Calculated properties

Compound; Space group; System; Functional; Remark; Result
amorphous In-Ga-Zn-O (In:Ga:Zn = 2:1:2); -; "O atom (neighbours Ga at 1.86 Å (which has 4 O), Zn at 2.00 Å (4 O), In at 2.19 Å (5 O), In at 2.57 Å (4 O); 2.23 Å from the defect) at an O vacancy (charge 0; the missing O was bonded to 2 In and 1 Ga; nearest metals In at 1.5 Å, In at 2.0 Å, Ga at 2.1 Å, Ga at 3.2 Å and Zn at 3.4 Å)"; r2SCAN with a full core hole; "such values missed their lab check; a learned potential made the glass"; "change in oxygen K-edge X-ray absorption onset energy from that of the same atom without the defect 0.12 eV; centre-of-gravity shift of the O K-edge absorption spectrum with respect to the same atom in the defect-free cell -0.21 eV"
OH-terminated amorphous SiO2 (4.1 OH nm⁻²); -; "band of the bend of OH bonded to Si (the higher in wavenumber of 2 such; one mode per cell) at the reacting site before the step O-H* + SiMe3Cl → O-SiMe3* + HCl, in-plane cell area of 1.5 nm²"; rev-vdW-DF2; "not checked against measurements; one small patch, and a learned potential made the glass"; infrared intensity per cell for polarization perpendicular to the surface 12 km/mol
SiO2/Si0.75Ge0.25(001) strained to Si; -; "Si atom (bonded to 1 H at 1.48 Å, 2 O at 1.64 to 1.65 Å and 1 Si at 2.31 Å; bonded to the added H; 0.2 Å into the Si0.75Ge0.25 from the interface) at interstitial H (charge 0; spin moment 1 μB; 0.6 Å into the amorphous SiO2 from the interface) in a stack"; HSE06 ΔSCF; "atoms' shifts narrowly missed their lab check; one small model of the interface; the alloy is an ordered stand-in; the mean of any spin-split line; includes a wider rearrangement of the stack; the frozen core made Si's shifts 12% too large in test molecules"; Si 2p CLS vs. the mean BE in the defect-free Si0.75Ge0.25 interior 1.91 eV
SiH2Cl2 adsorbed on Si-terminated TaSi2(10-12) precovered with 7.9 CH3 per nm²; -; 1.53 nm² cell; RPBE//rev-vdW-DF2; "the same calculation in rev-vdW-DF2 missed its lab check on clean surfaces; the surface itself rearranges; an adsorbed state may be short-lived; it may split as it lands; the layer has a lower arrangement that the search missed; it binds differently on the clean surface"; ΔΔE_ads vs. clean surface (positive = weaker binding) 0.34 eV
interstitial O atom in the vicinity of the a-La2O3/a-SiO2 interface; -; located 2.7 Å from interface 1 within a-La2O3, at q = 0 bonded to 2 La + 1 O, at q = -2 bonded to 3 La + 1 Si; HSE06; "one site in one model; a metastable level; this method missed its lab check; includes rebonding"; configuration-coordinate difference ΔQ between the 0 and -1 charge states 6.7 amu^½ Å
pristine Al(111); -; ordered monolayer of the alcohol C18H38O (R-OH → RO* + ½ H2, R = octadecyl); rev-vdW-DF2; this kind of calculation missed its lab check; optimal packing density among 3.63, 4.15 and 4.84 (lowest energy per molecule) 4.15 molecules/nm²
a-Ga-Zn-O (cation ratio Ga:Zn = 1:1); -; "Zn atom (bonded to 4 O; 3.78 Å from the defect) at an O vacancy holding one H (charge +1; as H on metal; the missing O was bonded to 2 Ga and 1 Zn; nearest metals Ga at 1.8 Å, Zn at 2.0 Å, Ga at 2.8 Å, Ga at 3.5 Å and Ga at 3.6 Å)"; r2SCAN; "not checked against measurements; a learned potential made the glass; without the cell's charged background, about 0.2 eV higher per unit of positive charge; with the core hole its sign may differ"; "initial-state chemical shift of the Zn 1s binding energy from its mean in the defect-free film 0.01 eV; initial-state contribution to the Zn 1s binding energy shift, referenced to the same atom with no defect present 0.27 eV"
cubic BN; F-43m; defect pair of a H interstitial defect and a substitutional C impurity at the B site, charge state -2, C1 symmetry, close to Cs; r2SCAN; -; "H–C bond length at the defect 1.031 Å; total spin moment m_spin 0 μ_B"
BaZrO3; Pm-3m; cleavage on the (110) plane, cubic perovskite structure, with a stepped cut in a cell of 5.95 × 8.41 Å; r2SCAN+rVV10 on r2SCAN geometries; not checked against measurements; relaxed work of separation W_sep for the lowest-energy structure found with r2SCAN (both surfaces combined) 3.09 J/m²
elementary step Ni(CH3)Cl(ads) + H(ads) → NiCl(ads) + CH4(ads) on the Al-terminated (100) surface of NiAl; -; -; rev-vdW-DF2; this method puts whole depositions too far uphill; ΔE_rxn (species adsorbed separately) 0.53 eV
ZrHfO4; Pc; substitutional Ag impurity at the Hf site, polar orthorhombic phase, Hf and Zr in alternate (001) planes, charge -2, spin 1/2, about C1 symmetry, nucleus: O with 1 Hf at 2.01 Å, 1 Zr at 2.10 Å and 1 Ag at 2.16 Å, 2.16 Å from the atom with the most spin; HSE06; -; "¹⁷O A_iso -55.4 MHz; electron–nuclear dipolar coupling constant T for ¹⁷O (A∥ = A_iso + 2T) -20.8 MHz; ¹⁷O nuclear quadrupole coupling e²Qq/h -3.25 MHz; EFG asymmetry (Vxx − Vyy)/Vzz 0.79; N↑ − N↓ in the atom's Voronoi cell 0.125 electrons; Ns↑ − Ns↓ in the atom's PAW sphere 0.007 electrons"
reactant complex of the gas-phase protolysis MoOCl3 + (CH3)2NNH2 → MoO(CH3N(CH3)NH)Cl2 + HCl; -; spin multiplicity 2; ωB97X-D3(BJ); -; "entropy difference ΔS vs. free reactants (298 K, 1 bar) -202.2 J/(mol K); sum of Hirshfeld charges on the atoms of the first reactant -0.22 e; excess of spin-up over spin-down electrons on the first reactant's atoms 0.98"